| formula | space group | system | functional | remark | result |
|---|---|---|---|---|---|
| sapphire (Al2O3) | - | Fe incorporated on the Al sublattice, net magnetization 5 μB (q = 0), 4 μB (q = -1) | HSE06 | such values missed their lab check | luminescence band width at 0 K for capture of an electron by the defect with charge 0 0.73 eV; emission bandwidth at 0 K for hole capture by a center of charge -1 0.73 eV |
| 4H-SiC | P63mc, #186 | Si vacancy, Si(h) site, total magnetization 2 μ_B (q = 0) and 3 μ_B (q = -1), metastable structure at q = 0 | HSE06 | may be a broken-symmetry spin state; such values missed their lab check | luminescence band width at 0 K for capture of an electron by the defect with charge 0 0.32 eV; emission bandwidth at 0 K for hole capture by a center of charge -1 0.32 eV |
| C | Fd-3m, #227 | C vacancy, net magnetization 1 μB (q = +1), 0 μB (q = 0) | HISS | the spin is unsure; may be a broken-symmetry spin state; such values missed their lab check | luminescence band width at 0 K for capture of an electron by the defect with charge +1 0.26 eV; emission bandwidth at 0 K for hole capture by a center of charge 0 0.26 eV |
| Si | - | H–O complex (H_{i}–O_{i}), net magnetization 0 μB (q = +1), 1 μB (q = 0) | r²SCAN | one charge is never the lowest (negative U); such values missed their lab check | luminescence band width at 0 K for capture of an electron by the defect with charge +1 0.07 eV; emission bandwidth at 0 K for hole capture by a center of charge 0 0.10 eV |
| β-Si3N4 | - | Ga incorporated on the Si sublattice, net magnetization 1 μB (q = 0), 0 μB (q = -1) | HISS | such values missed their lab check | luminescence band width at 0 K for capture of an electron by the defect with charge 0 0.66 eV |
| zinc blende SiGe | - | H interstitial, chemically ordered alloy, total spin moment of 1 μ_B in the 0 charge state and 0 μ_B in the -1 charge state | HSE06 | one charge is never the lowest (negative U); such values missed their lab check | luminescence band width at 0 K for capture of an electron by the defect with charge 0 0.12 eV |
| baddeleyite-type HfO2 | - | N–H complex (N_{O}–H_{i}), at the O site with 4 Hf neighbors (average distance 2.20 Å), spin moment 1 μB in the -1 charge state and 0 μB in the -2 charge state, with the -1 charge state in a metastable structure | HSE06 | one charge is never the lowest (negative U); the pair isn't bound at some charges; such values missed their lab check | luminescence band width at 0 K for capture of an electron by the defect with charge -1 0.61 eV |
| HfZrO4 | Pc | Pt on Hf's site, net spin 1 μB at charge -5 and 0 μB at charge -6 | HISS | it has rearranged away from the named sites; one charge is never the lowest (negative U); an unsure charge correction; the host also self-traps holes; such values missed their lab check | emission bandwidth at 0 K for hole capture by a center of charge -6 0.47 eV |
| AlN | - | N vacancy, net magnetization 0 μB (q = +1), 1 μB (q = 0) | HISS | such values missed their lab check | luminescence band width at 0 K for capture of an electron by the defect with charge +1 0.52 eV; emission bandwidth at 0 K for hole capture by a center of charge 0 0.59 eV |
| Ge | - | substitutional Fe impurity, net magnetization 5 μB (q = -1), 4 μB (q = -2) | DD-r2SCAN | such values missed their lab check | emission bandwidth at 0 K for hole capture by a center of charge -2 0.07 eV |
| alpha-quartz SiO2 | P3221, #154 | Ag interstitial, net spin moment: 1 μB for charge 0, 0 μB for charge -1, metastable defect configuration for charge 0 | HISS | one charge is never the lowest (negative U); such values missed their lab check | luminescence band width at 0 K for capture of an electron by the defect with charge 0 0.65 eV; emission bandwidth at 0 K for hole capture by a center of charge -1 0.61 eV |
| wurtzite GaN | P63mc | Ge on Ga's site next to interstitial H, net spin 1 μB at charge +1 and 0 μB at charge 0, in a metastable form at charge 0 | HISS | one charge is never the lowest (negative U); the pair isn't bound at some charges; such values missed their lab check | emission bandwidth at 0 K for hole capture by a center of charge 0 0.47 eV |
| InP | - | Ga incorporated on the P sublattice, net magnetization 2 μB (q = 0), 1 μB (q = -1) | HSE06 | the spin is unsure; such values missed their lab check | emission bandwidth at 0 K for hole capture by a center of charge -1 0.15 eV |
| monoclinic ZrO2 | P21/c, #14 | Hg incorporated on the Zr sublattice, net magnetization 1 μB (q = -3), 0 μB (q = -4) | HSE06 | one charge is never the lowest (negative U); it has rearranged away from the named sites; the host also self-traps holes; such values missed their lab check | emission bandwidth at 0 K for hole capture by a center of charge -4 0.45 eV |
| Si2N2O | Cmc21 | vacancy of Si, net spin 0 μB at charge 0 and 1 μB at charge -1, in a metastable form at charge -1 | DD-r2SCAN | one charge is never the lowest (negative U); such values missed their lab check | luminescence band width at 0 K for capture of an electron by the defect with charge 0 0.77 eV; emission bandwidth at 0 K for hole capture by a center of charge -1 0.75 eV |
| HfSiO4 | I41/amd, #141 | Si vacancy, net spin moment: 1 μB for charge -1, 2 μB for charge -2, metastable defect configuration for charge -1 | r²SCAN | may be a broken-symmetry spin state; one charge is never the lowest (negative U); the spin is unsure; such values missed their lab check | luminescence band width at 0 K for capture of an electron by the defect with charge -1 0.44 eV |